formula; case; theory; remark; C 1s XPS binding energy referred to the vacuum level of the surface before adsorption and calibrated to a single measured peak [eV]
α-cristobalite SiO2 (101) with silanol number α_OH = 4.9 nm⁻² (single silanols); "C atom (in C4H13N2Sn; bonded to 3 H and N; one of 4 alike) of the adsorbed product of the step O-Sn(NMe2)3* → O-SnH(NMe2)2* + MeN=CH2 (earlier: Sn(NMe2)4 binds at O-H and loses NMe2 as HNMe2), coverage 0.61 per nm²"; HSE06 ΔSCF on r²SCAN+rVV10 geometries; "its lab check passed, but had no case like this; the product may have lower forms"; 291.65